First-principles data

| compound | symmetry | case | theory | remark | hole effective mass (harmonic mean over directions) [m₀] |
|---|---|---|---|---|---|
| Sc$_{2}$InN$_{3}$ | Immm | - | WC | doubtful | 0.544 |
| MgCdZn$_{2}$S$_{4}$ | P3m1 | superlattice with 2/2 periodicity | PBEsol | - | 0.564 |
| AgYF$_{4}$ | R$\bar{3}$m | - | LDA | - | 3.102 |
| aluminum arsenide (AlAs) | - | - | PBE+D3(BJ) | - | 0.237 |
| Zn$_{2}$TeSe | P3m1 | - | PBE+D3 | - | 0.213 |
| Cs2Sn2IBr4Cl | P4/mmm | 1 + 1 superlattice | r2SCAN | - | 0.071 |
| HZO (HfZrO$_{4}$) | P$\bar{4}$m2 | - | GLLB-SC | doubtful | 1.612 |
| Mg$_{3}$Zn$_{3}$S$_{4}$Se$_{2}$ | R3 | superlattice with 1/1 periodicity | GLLB-SC | - | 0.463 |